With DFT (PBE), we obtain for MnP-type MoAs (1 0 0) (d_slab = 6.1 Å) an average DOS within approximately ±0.2 eV of the Fermi level of 0.814 states/eV per atom.
With r2SCAN+rVV10, we obtain for BaMgSi (1 0 0) (P4/nmm, #129) (d_slab = 11.5 Å) an average DOS within approximately ±0.2 eV of the Fermi level of 0.192 states/eV per atom.
With DFT (PBEsol), we obtain for the (100) surface of rutile VO2 (P42/mnm) (6.9 Å film) (remark: doubtful) an average DOS within approximately ±0.2 eV of the Fermi level of 0.867 states/eV per atom.
Calculations on HfSnSe2Te2 (Pm, #6) with r2SCAN meta-GGA yield an average DOS within approximately ±0.2 eV of the Fermi level of 0.238 states/eV per atom.
With DFT (PBE), we obtain for epsilon-TaN (10-10) (P-62m, #189) (d_slab = 15.1 Å) an average DOS within approximately ±0.2 eV of the Fermi level of 0.370 states/eV per atom.
Calculations on ZrMoN2 (P-6m2, #187) with DFT (PBE) yield an average DOS within approximately ±0.2 eV of the Fermi level of 0.257 states/eV per atom and a ⟨vF⟩ of 2.381 10⁵ m/s.
With WC, we obtain for the (100) surface of AuCuSn8 (C222) (12.9 Å film) an average DOS within approximately ±0.2 eV of the Fermi level of 0.469 states/eV per atom.
Calculations on Hf2SiSn (0 1 0) (P2_1/m, #11) (d_slab = 3.9 Å) with DFT (PBE) yield an average DOS within approximately ±0.2 eV of the Fermi level of 0.840 states/eV per atom.